PET-OMAD-S (machine-learned potential) predicts that ordered InP$_{0.25}$As$_{0.75}$ [R3m] has a cell volume per atom of 27.5 Å3/atom.

PBE predicts that In$_2$ZrN$_2$S$_2$ [P$\bar{6}$m2] (at 2 GPa) has a cell volume per atom of 17.8 Å3/atom.

LDA gives AlB$_3$N$_4$ [P$\bar{6}$m2] a cell volume per atom of 10.0 Å3/atom.

PBE+D3(BJ) predicts that TiSSe [P-3m1] (+1% uniaxial strain along [1-100]) has a cell volume per atom of 19.3 Å3/atom.

optB88-vdW predicts that WReS4 [P-6m2] (at 1.5 GPa) has a cell volume per atom of 17.8 Å3/atom.

PBE predicts that SrBaRu$_2$O$_6$ [I$\bar{4}$2m] has a cell volume per atom of 12.8 Å3/atom.

GFN1-xTB (tight binding) predicts that W4S3Se5 [P3m1] (+2% biaxial strain in the (0001) plane) has a cell volume per atom of 18.7 Å3/atom.

PET-OMat-S (machine-learned potential) predicts that Zn$_6$SnSe$_7$ [I4/mmm] has a cell volume per atom of 20.7 Å3/atom.